Simulation summary

compound & symmetry & case & functional & remark & result \\
\hline
atomic Cl adsorbed on 4H-SiC(000-1), with one H on each top C atom & - & areal density of adsorbates: 1.02 nm⁻² & r2SCAN+rVV10 & the gap nearly closes, so it's sensitive to the cell and method & net Bader charge on the adsorbate -0.62 e; vacuum level shift on adsorption 2.24 eV; magnitude of the adsorbate's Hirshfeld spin moment 0.28 μB \\
reorganized amorphous Al₂O₃ surface with OH termination after HCl adsorption to a coverage of 5.4 nm⁻² & - & removal of one surface atom as H2O(g), surface unit cell of 1.11 nm² & r2SCAN+rVV10 & not checked against measurements; a rebuilt layer, which a real surface needn't reach; an upper bound; one patch of a glass that a learned potential made & removal energy (at the easiest site found, with any ligands taken from the surface) 1.05 eV \\
OH-terminated amorphous SiO₂ (4.1 OH nm⁻²) & - & Cl atom (bonded to B; accepting an H bond from O; one of 3 alike) of intact adsorbed BCl3, adsorbed at an areal density of 0.69/nm² & PBEsol ΔSCF on r2SCAN+rVV10 geometries & its lab check passed, but had no case like this; one small patch, and a learned potential made the glass; the surface is metastable, as it has a lower form & core-level Cl 2p3/2 binding energy (from the vacuum level of the adsorbate-free surface, calibrated to one measured line) 205.15 eV \\
amorphous HfO2 with 6.7 OH per nm² & - & reaction Ti(NMe2)4 → Ti(NMe2)3* + NMe2* (Ti(NMe2)4 = tetrakis(dimethylamido)titanium), 1.19 nm² cell & rev-vdW-DF2//r2SCAN+rVV10 & not checked against measurements; one patch of a glass that a learned potential made & reaction energy (from the separated reactants to the adsorbed products) -0.29 eV \\
gas-phase dissociative ionization e⁻ + V(OMe)3 → V(OMe)2⁺ + OCH3 + 2 e⁻ & - & - & ωB97M-V//ωB97X-D3(BJ) & not checked against measurements & thermochemical threshold energy at 0 K 10.42 eV \\
Pd2Si & P-62m & randomly placed Pd atoms on Si sites, 3.2 per 100 lattice sites, or 10% of the Si sites, atoms at rest, averaged over directions & LDA + Kubo-Greenwood on PBEsol geometries & not checked against measurements; part may come from the host's own distortion; many defects may have changed form on relaxing & residual resistivity 73.3 μΩ cm; residual resistivity per defect concentration 23 μΩ cm per % of sites \\
decomposition of the HBr adsorbate to Br and H adatoms on tungsten (110) & - & - & harmonic transition-state theory on rev-vdW-DF2 & this method missed its lab check on barriers; the saddle is mainly another motion than the bond's breaking & log10 of the forward rate constant in s⁻¹ (200 °C) 12.4; log10 of the forward rate constant in s⁻¹ (300 °C) 12.3; log10 of the forward rate constant in s⁻¹ (400 °C) 12.3; log10 of the backward rate constant in s⁻¹ (300 °C, per site at unit coverages) -8.4; log10 of the reaction probability per collision from the gas (300 °C) 0.0 \\
free-standing Hf₀.₅Zr₀.₅O₂ slab (parent phase: monoclinic P21/c, orientation: (100), cation layers: 6) & - & alternating Hf/Zr layers, 1 × (3 O → 2 N) substitution per face per 27 Å² cell & r2SCAN+rVV10 & not checked against measurements & mean bond length of N bound to 4 cations (at the surface) 2.11 Å; mean Bader charge of N bound to 4 cations (at the surface) -1.66 e; mean bond length of O bound to 2 cations (at the surface) 2.02 Å; mean Bader charge of O bound to 2 cations (at the surface) -1.29 e; mean bond length of O bound to 4 cations (at the surface) 2.22 Å; mean Bader charge of O bound to 4 cations (at the surface) -1.39 e \\